First-principles data

Mo(HCl)(NH)Cl4 adsorbed on Mo/N-terminated β-Mo2N(001)
functional: optB88-vdW//rev-vdW-DF2
remark: the same calculation in rev-vdW-DF2 missed its lab check
formation energy taking Mo(s), HCl(g), NH3(g) and H2(g) as the reference states: -6.02 eV

amorphous indium zinc oxide with an atomic In:Zn ratio of 1:1, In atom (bonded to 5 O; 3.10 Å from the defect) at interstitial H (charge -1; as H on metal; nearest metals Zn at 1.8 Å, In at 1.9 Å, Zn at 2.0 Å, Zn at 3.0 Å and In at 3.1 Å)
functional: r2SCAN
remark: not checked against measurements; a learned potential made the glass; it may ionize in a larger cell; usually not the lowest form at this charge; without the cell's charged background, about 0.2 eV higher per unit of positive charge; with the core hole its sign may differ
initial-state ΔBE(In 1s) vs. the In mean in the defect-free film: 0.39 eV
defect-induced initial-state shift in the In 1s binding energy of the same atom: 0.08 eV

am-InGaZnO4, O atom (bonded to 2 In and 2 Zn; 3.59 Å from the defect) at an O vacancy holding two H (charge +2; as one H on metal and a hydroxyl; the missing O was bonded to 3 In; nearest metals In at 2.0 Å, In at 2.1 Å, In at 2.3 Å, Zn at 3.1 Å and In at 3.2 Å)
functional: HSE06 on r2SCAN geometries
remark: such values missed their lab check; a learned potential made the glass
nuclear quadrupole coupling constant C_Q of ¹⁷O: 2.28 MHz

bare RuAl(110), Cl atom (bonded to Al, and to Ru of the surface; one of 2 alike) of intact adsorbed AlCl3, coverage 1.00 per nm²
functional: RPBE ΔSCF on r2SCAN+rVV10 geometries
remark: not checked against measurements; at best metastable, as a reacted form is lower
Cl 2p3/2 core-electron binding energy shift (ΔCEBE) relative to Cl bound to Al in an isolated AlCl3 molecule once the adsorbate-free substrate's work function is added: -2.87 eV

interstitial H near the Si(110)/SiO2 interface, 0.0 Å into the Si from interface 2, bonded to 1 O at charge +1, bonded to 1 Si at charge -1
functional: HISS
remark: one site in one model; its depth differs with its charge; the same calculation in HSE06 missed its lab check
Hubbard U of the defect level, U_eff, with q = 0 as the middle charge state: -0.52 eV

interstitial Cu in a-SiOₓ with stoichiometry parameter x = 1.5, q = +1 e, averaged over the simulation cells
functional: r2SCAN
remark: the glass is a bond-switching model
M_tot (migration transition state): 0 μB
minimum Cu–neighbour separation at the saddle point of the migration path: 1.99 angstrom
E_strain of the glass (transition state of migration): 0.20 eV

am-Ga2O3, O vacancy holding two H (charge +1; as one H on metal and a hydroxyl; the missing O was bonded to 3 Ga; nearest metals Ga at 1.9 Å, Ga at 1.9 Å, Ga at 2.5 Å, Ga at 3.3 Å and Ga at 3.5 Å)
functional: HSE06
remark: not checked against measurements; a learned potential made the glass
ΔE vs. the mean of the q+1 and q−1 charge states (state q never stable if ΔE > 0): 0.72 eV

germanium, tungsten interstitial
functional: DD-RSH-CAM
remark: a lower state may be missing; a further charge may be stable; this method missed its lab check
lowest stable charge state: 0.00 e

WSe2 (2H, freestanding monolayer, 2% biaxial compression) with Re in place of one W atom
functional: HSE06
remark: a hybrid suits the metal reservoir poorly; a lower bound, as the guest's own compounds aren't counted; not checked against measurements
E^f[D^0] at the W-rich limit, with hcp Re as the Re reservoir: 1.52 eV
E^f[D^0] at the Se-rich limit, with hcp Re as the Re reservoir: -0.39 eV

silicon, silver interstitial, lowest-energy structure taken separately for each charge
functional: DD-r2SCAN
relaxation volume in charge state +1 with the Fermi level at the valence band maximum: 14.1 Å^3
relaxation volume for q = +1, EF at the CBM: 11.4 Å^3
sensitivity of the defect formation energy to biaxial tensile strain in the (001) plane, charge state +1, electron chemical potential at the VBM: -110 meV/%
rate of change of formation energy with axial tensile strain, stress applied along [110] only, charge +1, electron chemical potential at the valence band maximum: -52 meV/%

the reaction CH2C(C)N* → CH2CC* + N* on Al-terminated Al3Ta(110)
functional: harmonic transition-state theory on r2SCAN+rVV10//rev-vdW-DF2
remark: the same calculation in rev-vdW-DF2 missed its lab check on barriers
log10(kf/s⁻¹) at 200 °C: -0.8
log10(kf/s⁻¹) at 300 °C: 1.8
log10(kf/s⁻¹) at 400 °C: 3.6
log10 of the reverse rate constant in s⁻¹ at 300 °C, per site at unit coverages: 4.7

MoO2I2(ads) → MoO2I(ads) + I(ads) on the Mo(110) surface
functional: harmonic transition-state theory on RPBE//rev-vdW-DF2
remark: a bond is so stretched that an adsorbate may be little more than its pieces; it probably has a faster way to split
log10 of the reverse rate constant in s⁻¹ at 300 °C, per site at unit coverages: 6.3